Relaxed structures from a DFT study of Mo on Si's site at the 90° Shockley partial in Si (Fd-3m)

They can include metastable forms and reference structures, such as a clean host or a free molecule. Learned potentials proposed many of the starting structures, and made any amorphous part.

The defect in the dipole's cell (MoSi575, charge -1, net moment 1 μB), relaxed in r2SCAN:
576
Lattice="18.8433 -18.9121 -0.0004 21.0148 18.9121 -0.0003 0 0 15.3992" pbc="T T T"
Si 16.44 -13.002 0.033
Si 23.079 -12.993 0.042
Si 18.657 -12.211 0.032
Si 25.253 -12.159 0.037
Si 11.927 -9.854 0.025
Si 7.474 -6.655 0.046
Si 9.706 -5.786 0.043
Si 31.762 -2.779 0.047
Si 30.719 3.356 0.03
Si 30.711 5.783 0.041
Si 32.939 6.659 0.035
Si 26.257 9.055 0.001
Si 28.495 9.859 0.029
Si 15.157 12.18 0.017
Si 21.751 12.21 0.029
Si 17.333 13.004 0.024
Si 23.966 12.998 0.041
Si 20.999 -16.153 0.09
Si 16.518 -15.366 0.066
Si 9.696 -3.37 0.064
Si 5.062 -2.747 0.1
Si 37.856 -0.395 0.124
Si 35.545 0.374 0.107
Si 35.313 2.745 0.053
Si 8.647 2.897 0.127
Si 4.333 3.567 0.096
Si 17.226 15.356 0.059
Si 23.865 15.358 0.079
Si 19.4 16.167 0.069
Si 2.47 0.401 0.176
Si 4.73 -0.392 0.252
Si 9.093 0.619 0.529
Si 30.982 -0.606 0.714
Si 11.363 0.628 1.424
Si 28.83 -0.686 1.632
Si 15.751 -0.396 1.696
Si 26.374 -3.642 1.837
Si 13.151 -3.473 1.823
Si 19.902 -3.543 1.838
Si 28.572 -2.98 1.827
Si 15.453 -2.742 1.823
Si 22.137 -2.738 1.835
Si 22.396 -0.386 1.793
Si 18.015 0.392 1.764
Si 24.643 0.409 1.762
Si 18.29 2.741 1.82
Si 11.777 2.91 1.785
Si 20.527 3.545 1.838
Si 13.992 3.595 1.805
Si 14.053 5.934 1.844
Si 21.934 -9.858 1.919
Si 15.291 -9.841 1.923
Si 28.52 -9.796 1.87
Si 17.523 -9.057 1.915
Si 24.128 -9.057 1.913
Si 30.738 -6.787 1.87
Si 17.559 -6.693 1.877
Si 24.141 -6.72 1.878
Si 26.34 -5.965 1.861
Si 13.085 -5.854 1.877
Si 19.792 -5.903 1.873
Si 32.902 -5.941 1.936
Si 24.965 2.753 1.851
Si 27.261 3.494 1.859
Si 20.635 5.905 1.87
Si 27.335 5.87 1.899
Si 16.259 6.704 1.864
Si 22.868 6.696 1.883
Si 9.685 6.8 1.862
Si 16.278 9.049 1.897
Si 22.9 9.06 1.915
Si 11.905 9.809 1.87
Si 25.131 9.846 1.929
Si 18.476 9.853 1.91
Si 18.435 12.208 1.942
Si 17.67 -16.148 1.996
Si 19.872 -15.359 2.004
Si 13.084 -13.019 1.964
Si 19.773 -13.003 1.962
Si 15.31 -12.212 1.955
Si 21.971 -12.21 1.96
Si 10.813 -9.026 1.952
Si 10.827 -6.62 1.956
Si 6.318 -5.885 1.975
Si 32.834 -3.594 1.966
Si 6.244 -3.513 2.011
Si 34.977 -2.749 1.996
Si 8.466 -2.648 2.024
Si 38.96 0.4 2.048
Si 31.938 2.682 2.009
Si 5.436 2.769 2.03
Si 34.167 3.521 1.989
Si 7.565 3.661 2.038
Si 7.507 5.992 1.968
Si 29.595 6.631 1.953
Si 29.607 9.035 1.957
Si 25.106 12.217 1.96
Si 20.632 13.005 1.954
Si 20.521 15.363 1.989
Si 22.72 16.153 2.006
Si 1.373 -0.402 2.077
Si 34.567 -0.406 2.118
Si 5.806 0.423 2.196
Si 8.086 -0.31 2.386
Si 32.288 0.349 2.371
Si 12.38 -0.303 3.421
Si 27.963 0.317 3.577
Si 14.677 0.405 3.599
Si 12.028 -2.645 3.74
Si 19.081 -0.401 3.706
Si 25.697 -0.402 3.674
Si 21.332 0.407 3.724
Si 15 2.749 3.723
Si 17.225 3.534 3.749
Si 10.772 3.758 3.735
Si 18.634 -9.845 3.846
Si 25.222 -9.83 3.842
Si 20.848 -9.054 3.84
Si 27.419 -9.056 3.8
Si 14.167 -9.049 3.845
Si 14.198 -6.668 3.807
Si 20.879 -6.695 3.805
Si 27.42 -6.737 3.787
Si 29.641 -6.061 3.787
Si 16.453 -5.903 3.797
Si 23.092 -5.894 3.8
Si 29.636 -3.758 3.762
Si 16.554 -3.54 3.756
Si 23.19 -3.538 3.771
Si 18.816 -2.752 3.76
Si 25.407 -2.753 3.757
Si 28.383 2.663 3.775
Si 21.608 2.758 3.766
Si 23.868 3.55 3.778
Si 17.327 5.89 3.782
Si 23.971 5.912 3.809
Si 10.779 6.063 3.775
Si 12.999 6.739 3.774
Si 19.542 6.694 3.798
Si 26.224 6.682 3.825
Si 13.002 9.058 3.794
Si 19.572 9.053 3.829
Si 15.194 9.846 3.82
Si 21.787 9.848 3.843
Si 20.998 -16.153 3.934
Si 16.545 -15.352 3.92
Si 16.449 -12.992 3.885
Si 23.078 -12.995 3.891
Si 18.664 -12.206 3.883
Si 25.251 -12.163 3.887
Si 11.927 -9.85 3.876
Si 7.474 -6.651 3.897
Si 9.706 -5.785 3.892
Si 9.696 -3.369 3.913
Si 31.761 -2.867 3.927
Si 5.064 -2.746 3.944
Si 35.346 2.76 3.925
Si 30.722 3.384 3.913
Si 4.332 3.565 3.943
Si 30.71 5.8 3.893
Si 32.945 6.662 3.888
Si 26.254 9.062 3.855
Si 28.494 9.863 3.88
Si 15.159 12.186 3.852
Si 21.752 12.21 3.873
Si 17.337 13.005 3.871
Si 23.967 12.998 3.887
Si 17.235 15.358 3.912
Si 23.867 15.359 3.922
Si 19.412 16.163 3.923
Si 37.92 -0.393 3.996
Si 2.47 0.401 4.004
Si 35.652 0.4 4.027
Si 8.646 2.897 3.976
Si 4.73 -0.391 4.088
Si 31.311 -0.596 4.373
Si 9.09 0.619 4.378
Si 11.36 0.628 5.273
Si 29.069 -0.616 5.37
Si 15.753 -0.396 5.553
Si 22.409 -0.387 5.649
Si 18.018 0.393 5.629
Si 24.664 0.404 5.622
Si 11.775 2.91 5.634
Si 28.519 -9.801 5.721
Si 30.738 -6.793 5.718
Si 17.559 -6.692 5.729
Si 24.164 -6.696 5.728
Si 13.087 -5.852 5.728
Si 19.791 -5.902 5.726
Si 26.369 -5.928 5.709
Si 26.431 -3.59 5.683
Si 13.152 -3.472 5.675
Si 19.899 -3.542 5.693
Si 28.647 -2.904 5.668
Si 15.454 -2.741 5.676
Si 22.133 -2.738 5.693
Si 18.289 2.743 5.676
Si 24.973 2.751 5.698
Si 20.526 3.546 5.695
Si 27.275 3.487 5.709
Si 13.991 3.596 5.656
Si 14.053 5.935 5.696
Si 20.633 5.905 5.723
Si 27.338 5.868 5.747
Si 16.26 6.699 5.708
Si 22.866 6.698 5.739
Si 9.684 6.795 5.713
Si 16.283 9.043 5.735
Si 11.904 9.804 5.72
Si 17.694 -16.14 5.85
Si 13.089 -13.014 5.818
Si 19.785 -12.993 5.813
Si 15.317 -12.209 5.807
Si 21.982 -12.199 5.81
Si 15.293 -9.838 5.774
Si 21.946 -9.845 5.77
Si 17.525 -9.055 5.766
Si 10.815 -9.022 5.803
Si 24.141 -9.04 5.763
Si 10.828 -6.617 5.806
Si 32.916 -5.981 5.79
Si 6.314 -5.879 5.824
Si 32.854 -3.647 5.83
Si 34.986 -2.759 5.849
Si 34.18 3.525 5.847
Si 7.505 5.989 5.819
Si 29.596 6.638 5.807
Si 29.608 9.042 5.806
Si 22.898 9.062 5.767
Si 18.479 9.849 5.756
Si 25.129 9.849 5.783
Si 18.443 12.203 5.786
Si 25.104 12.22 5.811
Si 20.641 13 5.802
Si 20.537 15.356 5.836
Si 19.89 -15.349 5.854
Si 6.241 -3.508 5.859
Si 8.463 -2.646 5.873
Si 1.419 -0.399 5.925
Si 39.033 0.413 5.897
Si 31.958 2.662 5.869
Si 5.431 2.768 5.88
Si 7.562 3.658 5.888
Si 22.733 16.151 5.854
Si 34.623 -0.41 5.998
Si 5.795 0.421 6.044
Si 8.079 -0.309 6.234
Si 32.341 0.322 6.216
Si 12.374 -0.303 7.27
Si 28.09 0.315 7.383
Si 14.669 0.406 7.447
Si 25.788 -0.394 7.505
Si 27.422 -9.05 7.649
Si 27.427 -6.73 7.637
Si 29.647 -6.053 7.634
Si 16.456 -5.9 7.65
Si 23.104 -5.884 7.65
Si 29.655 -3.748 7.61
Si 16.558 -3.537 7.609
Si 23.212 -3.527 7.617
Si 18.822 -2.75 7.617
Si 25.434 -2.736 7.602
Si 12.025 -2.644 7.59
Si 19.104 -0.399 7.565
Si 21.369 0.404 7.592
Si 14.998 2.749 7.573
Si 28.41 2.666 7.624
Si 21.618 2.757 7.619
Si 17.22 3.54 7.6
Si 23.881 3.542 7.633
Si 10.771 3.757 7.585
Si 17.323 5.898 7.634
Si 10.778 6.062 7.626
Si 12.996 6.741 7.626
Si 19.54 6.696 7.649
Si 13 9.062 7.648
Si 16.46 -12.984 7.737
Si 23.08 -12.992 7.743
Si 18.674 -12.199 7.733
Si 25.253 -12.159 7.738
Si 11.932 -9.843 7.727
Si 18.641 -9.839 7.696
Si 25.226 -9.825 7.692
Si 14.171 -9.044 7.696
Si 20.855 -9.046 7.69
Si 14.201 -6.664 7.658
Si 20.89 -6.688 7.655
Si 7.471 -6.646 7.744
Si 9.704 -5.783 7.742
Si 30.721 5.811 7.741
Si 23.975 5.907 7.661
Si 26.229 6.674 7.678
Si 32.954 6.67 7.742
Si 19.572 9.054 7.679
Si 26.255 9.057 7.705
Si 15.204 9.818 7.666
Si 21.786 9.85 7.695
Si 28.491 9.87 7.726
Si 15.182 12.145 7.695
Si 21.752 12.21 7.727
Si 17.35 12.991 7.717
Si 23.967 12.999 7.74
Si 21.001 -16.151 7.79
Si 16.562 -15.343 7.772
Si 9.694 -3.368 7.763
Si 31.793 -2.902 7.776
Si 5.064 -2.746 7.798
Si 37.995 -0.392 7.828
Si 35.765 0.416 7.85
Si 35.368 2.767 7.778
Si 8.643 2.897 7.826
Si 30.74 3.396 7.762
Si 4.334 3.567 7.795
Si 17.256 15.342 7.754
Si 23.868 15.359 7.777
Si 19.43 16.157 7.766
Si 4.733 -0.391 7.947
Si 2.475 0.403 7.87
Si 31.364 -0.629 8.198
Si 9.085 0.618 8.229
Si 11.356 0.627 9.123
Si 29.149 -0.599 9.242
Si 15.746 -0.395 9.397
Si 26.45 -3.576 9.531
Si 13.149 -3.471 9.524
Si 19.919 -3.536 9.544
Si 28.665 -2.88 9.512
Si 15.45 -2.74 9.524
Si 22.162 -2.731 9.546
Si 22.485 -0.386 9.508
Si 18.009 0.396 9.468
Si 24.784 0.39 9.496
Si 18.289 2.746 9.523
Si 11.773 2.909 9.485
Si 20.527 3.549 9.542
Si 13.989 3.595 9.505
Si 14.052 5.933 9.545
Si 15.3 -9.831 9.625
Si 21.949 -9.842 9.62
Si 28.52 -9.796 9.572
Si 17.532 -9.049 9.617
Si 24.145 -9.034 9.613
Si 30.736 -6.774 9.575
Si 17.568 -6.686 9.579
Si 24.173 -6.688 9.578
Si 32.938 -6.028 9.625
Si 13.085 -5.851 9.577
Si 19.803 -5.895 9.577
Si 26.379 -5.915 9.558
Si 32.902 -3.714 9.643
Si 24.998 2.745 9.551
Si 27.296 3.472 9.568
Si 20.633 5.908 9.572
Si 27.348 5.858 9.598
Si 16.258 6.702 9.565
Si 22.867 6.698 9.587
Si 29.595 6.654 9.649
Si 9.684 6.8 9.563
Si 16.28 9.046 9.599
Si 22.898 9.062 9.617
Si 29.606 9.051 9.648
Si 11.9 9.818 9.573
Si 18.479 9.846 9.608
Si 25.13 9.847 9.632
Si 18.443 12.197 9.641
Si 17.688 -16.143 9.71
Si 19.885 -15.35 9.709
Si 13.103 -13.004 9.67
Si 19.784 -12.993 9.666
Si 15.326 -12.2 9.658
Si 21.982 -12.197 9.662
Si 10.815 -9.018 9.652
Si 10.827 -6.615 9.655
Si 6.316 -5.883 9.677
Si 6.241 -3.511 9.713
Si 35.013 -2.776 9.684
Si 8.463 -2.647 9.725
Si 31.983 2.693 9.711
Si 5.434 2.769 9.732
Si 34.201 3.537 9.7
Si 7.563 3.661 9.739
Si 7.506 5.993 9.669
Si 25.104 12.219 9.662
Si 20.638 13.001 9.656
Si 20.534 15.357 9.694
Si 22.73 16.152 9.709
Si 1.409 -0.399 9.791
Si 34.763 -0.41 9.788
Si 39.017 0.408 9.777
Si 5.798 0.422 9.9
Si 32.545 0.375 9.889
Si 8.079 -0.31 10.088
Si 12.374 -0.303 11.12
Si 14.669 0.406 11.296
Si 12.025 -2.645 11.44
Si 19.095 -0.398 11.395
Si 25.926 -0.406 11.402
Si 28.321 0.273 11.383
Si 21.355 0.406 11.407
Si 14.998 2.749 11.422
Si 17.221 3.539 11.45
Si 10.771 3.757 11.435
Si 18.64 -9.841 11.547
Si 25.23 -9.818 11.543
Si 14.172 -9.042 11.545
Si 20.856 -9.045 11.541
Si 27.426 -9.037 11.499
Si 14.201 -6.663 11.506
Si 20.897 -6.686 11.505
Si 27.436 -6.714 11.489
Si 29.647 -6.008 11.491
Si 16.456 -5.899 11.497
Si 23.114 -5.879 11.502
Si 29.642 -3.69 11.483
Si 16.557 -3.537 11.454
Si 23.237 -3.522 11.472
Si 31.818 -2.942 11.538
Si 18.819 -2.749 11.457
Si 25.471 -2.731 11.466
Si 28.448 2.655 11.48
Si 21.62 2.758 11.462
Si 23.884 3.542 11.474
Si 17.324 5.896 11.487
Si 23.977 5.906 11.507
Si 10.778 6.062 11.475
Si 12.997 6.74 11.474
Si 19.54 6.697 11.5
Si 26.232 6.671 11.524
Si 13 9.061 11.495
Si 19.571 9.055 11.533
Si 15.197 9.834 11.531
Si 21.786 9.85 11.545
Si 21.001 -16.151 11.643
Si 16.538 -15.356 11.627
Si 16.451 -12.993 11.59
Si 23.082 -12.989 11.593
Si 18.666 -12.203 11.585
Si 25.255 -12.154 11.588
Si 11.934 -9.84 11.574
Si 7.473 -6.652 11.597
Si 9.704 -5.785 11.593
Si 9.694 -3.369 11.614
Si 35.342 2.742 11.648
Si 30.74 3.434 11.605
Si 4.335 3.569 11.647
Si 30.724 5.83 11.569
Si 32.954 6.679 11.587
Si 26.257 9.054 11.553
Si 28.494 9.862 11.58
Si 15.166 12.167 11.575
Si 21.751 12.21 11.579
Si 17.345 12.986 11.569
Si 23.966 12.999 11.591
Si 17.249 15.332 11.61
Si 23.866 15.359 11.63
Si 19.418 16.158 11.624
Si 5.062 -2.747 11.65
Si 37.941 -0.396 11.706
Si 2.472 0.402 11.729
Si 8.645 2.897 11.676
Si 4.731 -0.392 11.802
Si 35.685 0.377 11.776
Si 31.843 -0.641 11.864
Si 9.087 0.618 12.08
Si 11.358 0.628 12.974
Si 15.75 -0.396 13.245
Si 22.436 -0.387 13.322
Si 18.014 0.394 13.312
Si 24.708 0.391 13.281
Si 11.775 2.91 13.334
Si 28.518 -9.799 13.419
Si 30.729 -6.785 13.416
Si 17.56 -6.693 13.426
Si 24.188 -6.675 13.43
Si 13.086 -5.852 13.427
Si 19.793 -5.901 13.421
Si 26.398 -5.887 13.414
Si 13.151 -3.472 13.373
Si 19.907 -3.541 13.385
Si 26.507 -3.538 13.396
Si 28.725 -2.777 13.418
Si 15.452 -2.741 13.372
Si 22.144 -2.736 13.381
Si 29.426 -0.486 13.389
Si 18.29 2.744 13.37
Si 24.992 2.741 13.392
Si 20.527 3.547 13.387
Si 27.296 3.466 13.408
Si 13.99 3.595 13.355
Si 14.052 5.934 13.394
Si 20.634 5.906 13.421
Si 27.348 5.852 13.443
Si 16.258 6.703 13.416
Si 22.868 6.697 13.433
Si 9.683 6.797 13.412
Si 11.899 9.811 13.417
Si 13.075 -13.035 13.514
Si 19.783 -12.993 13.515
Si 15.301 -12.218 13.505
Si 21.982 -12.195 13.511
Si 15.29 -9.844 13.473
Si 21.953 -9.838 13.47
Si 17.522 -9.057 13.465
Si 10.814 -9.023 13.502
Si 24.151 -9.024 13.463
Si 10.827 -6.619 13.505
Si 32.9 -5.967 13.5
Si 6.316 -5.884 13.527
Si 32.846 -3.63 13.521
Si 34.989 -2.769 13.525
Si 31.884 2.557 13.506
Si 34.103 3.497 13.536
Si 7.505 5.99 13.518
Si 29.604 6.63 13.503
Si 16.279 9.048 13.452
Si 29.61 9.033 13.504
Si 22.899 9.061 13.466
Si 25.131 9.847 13.48
Si 18.476 9.851 13.462
Si 18.437 12.205 13.497
Si 25.105 12.218 13.511
Si 20.635 13.002 13.508
Si 20.526 15.357 13.546
Si 17.683 -16.146 13.556
Si 19.881 -15.351 13.558
Si 6.241 -3.512 13.563
Si 8.463 -2.647 13.575
Si 34.397 -0.47 13.586
Si 1.396 -0.401 13.646
Si 38.999 0.404 13.631
Si 5.434 2.768 13.582
Si 7.564 3.659 13.589
Si 22.724 16.151 13.561
Si 5.799 0.421 13.751
Si 8.081 -0.31 13.938
Mo 31.912 0.156 14.026
Si 12.378 -0.304 14.968
Si 27.967 0.307 15.119
Si 14.673 0.405 15.144
Si 19.093 -0.401 15.243
Si 25.701 -0.401 15.226
Si 27.423 -9.047 15.347
Si 27.429 -6.726 15.338
Si 29.649 -6.047 15.34
Si 16.453 -5.902 15.346
Si 23.095 -5.893 15.346
Si 29.662 -3.743 15.323
Si 16.556 -3.539 15.303
Si 23.2 -3.538 15.31
Si 18.819 -2.752 15.306
Si 25.418 -2.748 15.3
Si 12.027 -2.645 15.289
Si 21.351 0.405 15.253
Si 15 2.748 15.271
Si 21.616 2.757 15.309
Si 17.223 3.537 15.298
Si 23.878 3.542 15.316
Si 10.773 3.759 15.285
Si 17.325 5.894 15.335
Si 10.779 6.064 15.324
Si 12.998 6.742 15.323
Si 19.541 6.696 15.349
Si 12.999 9.062 15.342
Si 18.632 -9.849 15.394
Si 25.226 -9.825 15.391
Si 20.847 -9.055 15.388
Si 14.166 -9.05 15.393
Si 14.198 -6.668 15.355
Si 20.881 -6.696 15.351
Si 28.384 2.647 15.352
Si 23.976 5.906 15.353
Si 26.231 6.673 15.367
Si 19.571 9.055 15.382
Si 15.193 9.843 15.378
Si 21.786 9.849 15.394
